Simulation summary

* TiV2Co9 (20-21) surface (space group #164): DFT-r2SCAN surface energy 2.4 J/m2
* Ti5Mn2Pd3 (10-11) surface (space group #166): DFT-r2SCAN (remark: perhaps lowered by a distortion) surface energy 1.8 J/m2
* La4Y2O9 (31-3) surface (space group #12): DFT-r2SCAN surface energy 1.0 J/m2
* Rb6Hg3PbSn2 (001) surface (space group #63): r²SCAN+rVV10 surface energy 0.1 J/m2
* MgBe2H6 (31-1) surface (space group #15): DFT-r2SCAN surface energy 0.4 J/m2
* lithium hexafluoroarsenate (LiAsF6) (space group #148), (0001) surface: DFT-r2SCAN surface energy 0.3 J/m2
* NaIn3 (space group C2/m), (110) surface: DFT-r2SCAN surface energy 0.5 J/m2
* Co3Zn3C (331) surface (space group #227), non-spin-polarized: DFT-PBEsol surface energy 1.4 J/m2
* CeSiC2 (112) surface (space group #122): DFT-r2SCAN surface energy 1.4 J/m2
* Ni4Pd (001) surface (space group #8): r²SCAN+rVV10 surface energy 2.2 J/m2
* potassium stannate (K2SnO3) (space group #62), (011) surface: DFT-r2SCAN surface energy 0.4 J/m2
* Mg3ZrB6O14 (201) surface (space group #8): DFT-r2SCAN surface energy 1.2 J/m2
* LuVRu4Sn2 (space group P4/mmm), (312) surface: DFT-r2SCAN surface energy 2.1 J/m2
* rhombohedral B4C (space group R-3m), (10-14) surface: DFT-r2SCAN surface energy 3.5 J/m2
* ReTe2Cl12 (01-1) surface (space group #2): r²SCAN+rVV10 surface energy 0.2 J/m2
* Co2Si (space group I4/mcm), (112) surface: DFT-r2SCAN surface energy 2.0 J/m2